Calculated properties

GGA-PBEsol run on trigonal Ta2Ba3LiO9 in P-3m1, #164, niobium replacing tantalum, sublattice concentration 1/6 finished: substitution energy E_sub = 0.61 eV
MACE-MPA-0 (machine-learned potential) run on tetragonal Pd12Zr3Mg in P4/mmm, #123, neutral missing zirconium atom (site 1 of 2), 32-atom supercell, elemental reference states finished: E_form = 3.91 eV
GGA-PBEsol run on monoclinic strontium tungstate in P2/c, #13 finished: bulk elastic modulus = 88 GPa [measured: SrWO4 (I41/a): bulk modulus = 64 GPa]
LAK run on tetragonal AlKSiO4 in I-4, #82, neutral silicon self-interstitial, calculated in a cell of 28 atoms finished: total magnetization of the cell = 2 μB, largest local spin magnetic moment μ_spin = 0.566 μB